Computed values

Q: What does r2SCAN+rVV10 give for lithium cesium tungstate [F-43m]?
A: The crystallographic density Dx is 4.36 g/cm³ and the atomization energy per atom is 5.59 eV/atom.

Task: estimate the r²SCAN result for Ca2NiCoN2 [P42/mnm].
Answer: crystallographic density Dx 4.25 g/cm³, formation energy ΔEcp relative to the most competing phases 9 meV/atom, atomization energy per atom 4.58 eV/atom and Fermi-level density of states 0.23 per eV per atom

Q: What does r²SCAN give for Ba2SrP2O8 [R-3m]?
A: The crystallographic density Dx is 4.97 g/cm³ and the atomization energy per atom is 5.87 eV/atom.

Task: estimate the r²SCAN result for MnCoK2F6 [Fm-3m].
Answer: crystallographic density Dx 3.66 g/cm³, formation energy ΔEcp relative to the most competing phases -3 meV/atom and atomization energy per atom 4.31 eV/atom

Task: estimate the vdW-DF-cx result for Ag3PSe4 [I-4].
Answer: crystallographic density Dx 6.56 g/cm³ and formation energy ΔEcp relative to the most competing phases 74 meV/atom

Q: What does PBE give for Ag2TeSe [Pca2_1]?
A: The crystallographic density Dx is 6.80 g/cm³, the formation energy ΔEcp relative to the most competing phases is 24 meV/atom and the atomization energy per atom is 2.57 eV/atom.

Task: estimate the r2SCAN+D4 result for AuCuBr4 [P1].
Answer: crystallographic density Dx 5.67 g/cm³ and formation energy ΔEcp relative to the most competing phases 19 meV/atom

Q: What does r²SCAN give for ThCs2Br6 [Fm-3m]?
A: The crystallographic density Dx is 4.47 g/cm³, the formation energy ΔEcp relative to the most competing phases is -90 meV/atom and the atomization energy per atom is 3.80 eV/atom.

Task: estimate the r2SCAN+rVV10 result for MoTaTi2 [F-43m].
Answer: crystallographic density Dx 9.26 g/cm³, atomization energy per atom 6.08 eV/atom and Fermi-level density of states 0.98 per eV per atom

Q: What does r2SCAN+rVV10 give for K2CoC2O6 [P-1]?
A: The crystallographic density Dx is 3.32 g/cm³, the formation energy ΔEcp relative to the most competing phases is 6 meV/atom and the atomization energy per atom is 5.29 eV/atom.

Task: estimate the PBE result for lutetium tellurate [P-31c].
Answer: crystallographic density Dx 7.86 g/cm³, formation energy ΔEcp relative to the most competing phases 89 meV/atom and atomization energy per atom 5.66 eV/atom

Q: What does PBE give for silver hexafluorotantalate [P4_2/mcm]?
A: The crystallographic density Dx is 5.23 g/cm³, the formation energy ΔEcp relative to the most competing phases is -69 meV/atom and the atomization energy per atom is 4.93 eV/atom.

Task: estimate the r²SCAN result for GdAl2 [P63/mmc].
Answer: crystallographic density Dx 5.70 g/cm³, formation energy ΔEcp relative to the most competing phases 21 meV/atom, atomization energy per atom 4.28 eV/atom and Fermi-level density of states 0.49 per eV per atom
Experimentally, GdAl2 (Fd-3m) has a density of 5.689 g/cm³ (X-ray density).

Task: estimate the r2SCAN+rVV10 result for lead bismuth oxyiodide [Cmcm].
Answer: crystallographic density Dx 8.59 g/cm³, formation energy ΔEcp relative to the most competing phases -64 meV/atom and atomization energy per atom 3.83 eV/atom

Q: What does r2SCAN+rVV10 give for Fe2CoSe4 [I-4]?
A: The crystallographic density Dx is 5.10 g/cm³, the formation energy ΔEcp relative to the most competing phases is 90 meV/atom and the atomization energy per atom is 3.95 eV/atom.

Q: What does PBE give for Li2BaTe2 [P-3m1]?
A: The crystallographic density Dx is 4.28 g/cm³ and the atomization energy per atom is 3.33 eV/atom.

Q: What does r²SCAN give for Ta3Pb2TlO10 [Amm2]?
A: The crystallographic density Dx is 9.12 g/cm³ and the atomization energy per atom is 6.22 eV/atom.

Task: estimate the r²SCAN result for HfSr2O4 [Pbam].
Answer: crystallographic density Dx 6.68 g/cm³, formation energy ΔEcp relative to the most competing phases 47 meV/atom and atomization energy per atom 6.46 eV/atom

Q: What does PBE give for Ga5Nb [I4/mmm]?
A: The crystallographic density Dx is 7.10 g/cm³, the atomization energy per atom is 3.53 eV/atom and the Fermi-level density of states is 0.26 per eV per atom.

Task: estimate the r²SCAN result for Fe4Ba4O11 [C2/m].
Answer: crystallographic density Dx 5.93 g/cm³ and atomization energy per atom 5.30 eV/atom

Q: What does PBE give for Ni2CaSi2 [I4/mmm]?
A: The crystallographic density Dx is 4.59 g/cm³, the formation energy ΔEcp relative to the most competing phases is -73 meV/atom, the atomization energy per atom is 4.75 eV/atom and the Fermi-level density of states is 0.58 per eV per atom.

Q: What does r²SCAN give for W2FeNiB2 [Pmn21] (no spin)?
A: The crystallographic density Dx is 13.70 g/cm³, the atomization energy per atom is 6.58 eV/atom and the Fermi-level density of states is 0.34 per eV per atom.

Task: estimate the r2SCAN+rVV10 result for NbAgRb2Se4 [Fddd].
Answer: crystallographic density Dx 4.52 g/cm³, formation energy ΔEcp relative to the most competing phases -26 meV/atom and atomization energy per atom 3.88 eV/atom

Q: What does r2SCAN+D3 give for silicon tetrahydride [C2/c]?
A: The crystallographic density Dx is 0.86 g/cm³ and the formation energy ΔEcp relative to the most competing phases is 2 meV/atom.

Task: estimate the r²SCAN result for Li3YBi2 [P-3m1].
Answer: crystallographic density Dx 6.44 g/cm³, formation energy ΔEcp relative to the most competing phases -14 meV/atom, atomization energy per atom 3.05 eV/atom and Fermi-level density of states 0.02 per eV per atom

Q: What does r²SCAN give for FeF3 [Fd-3m]?
A: The crystallographic density Dx is 2.71 g/cm³, the formation energy ΔEcp relative to the most competing phases is 35 meV/atom and the atomization energy per atom is 4.41 eV/atom.
As measured, FeF3 (R-3c) has a density of 3.52 g/cm³ (293 K) and a cohesive energy of 4.25 eV per atom (heats of formation).

Q: What does r²SCAN give for V3CoB2 [Amm2]?
A: The crystallographic density Dx is 6.42 g/cm³, the formation energy ΔEcp relative to the most competing phases is 73 meV/atom, the atomization energy per atom is 5.78 eV/atom and the Fermi-level density of states is 0.55 per eV per atom.

Task: estimate the r²SCAN result for BeFe [P6_3/mmc].
Answer: crystallographic density Dx 5.56 g/cm³, formation energy ΔEcp relative to the most competing phases 116 meV/atom, atomization energy per atom 4.29 eV/atom and Fermi-level density of states 0.31 per eV per atom

Q: What does r²SCAN give for GaFe2Mn3 [I4_1md]?
A: The crystallographic density Dx is 7.14 g/cm³, the atomization energy per atom is 3.69 eV/atom and the Fermi-level density of states is 0.50 per eV per atom.

Task: estimate the r²SCAN result for Sn3Pt2 [P6_3/mmc].
Answer: crystallographic density Dx 10.51 g/cm³, atomization energy per atom 4.68 eV/atom and Fermi-level density of states 0.33 per eV per atom

Q: What does PBE give for diiron trioxide [Pnma]?
A: The crystallographic density Dx is 3.07 g/cm³, the formation energy ΔEcp relative to the most competing phases is 27 meV/atom and the atomization energy per atom is 5.09 eV/atom.
In experiments on Fe2O3 (R-3c), the cohesive energy is 4.9838 eV per atom (298.15 K, atomisation enthalpy at 298 K). In experiments on Fe2O3 (trigonal, R-3c), the density is 5240 kg/m³, or 5.24 g/cm³ (293 K).

Task: estimate the r²SCAN result for inverse Heusler CoFe2Ge.
Answer: crystallographic density Dx 8.76 g/cm³, formation energy ΔEcp relative to the most competing phases 47 meV/atom, atomization energy per atom 4.58 eV/atom and Fermi-level density of states 0.67 per eV per atom